{"compound": "OH-terminated amorphous SiO2 (4.1 OH nm⁻²)", "system": "band of the torsion of OH bonded to Si (mixed with the motion of the slab's own bonds; one mode per cell) at the reacting site after the step O-H* + SiMe3Cl → O-SiMe3* + HCl, cell covering 1.5 square nanometres", "method": "r2SCAN+rVV10", "remark": "one small patch, and a learned potential made the glass; the product may have lower forms; less sure, as it couples to atoms that were held", "weight of the assigned motion in the band [%]": 43}